Simulation summary

TiN/Al0.67Sc0.33N/TiN stack in short circuit ((0001)-oriented wurtzite film, Ti-terminated (111) electrodes), N = 8 cation planes, zigzag-chain ordered alloy, rock-salt TiN electrodes strained to the film, abrupt, single domain, Mo monolayer in place of the first-plane electrode metal at the top interface, polarization pointing away from the bottom interface
functional: RPBE on r2SCAN+rVV10 geometries
remark: not checked against measurements; the electrode is strained by up to 5.6%
ΔSBH_n (top interface, relative to unmodified): -0.10 eV